crystal & case & theory & remark & log10 of the ratio of the uptake rate on bare Si to that on SiOCH at 250 °C & log10 of the ratio of the uptake rate on bare Si to that on SiOCH at 400 °C & log10 of the ratio of the uptake rate on bare Si to that on SiOCH at 550 °C \\
\hline
bare Si(100), with buckled dimers (p(2×2)) versus methylated amorphous SiO2 (a model of SiOCH), with 2.8 Si-CH3 and 1.4 OH per nm² & initial uptake of SnCl4 with no inhibitor, gas-phase precursor at a pressure of 10 Pa & transition-state theory on r2SCAN+rVV10 (no better than guessing on published processes) & this method missed its lab check on sticking probabilities; first steps on ideal surfaces, not a film's selectivity; one patch of a glass that a learned potential made; the slab may have a lower form; this approach missed its lab check on selectivity; uptake on bare Si may be too high & 6.1 & 5.7 & 5.3 \\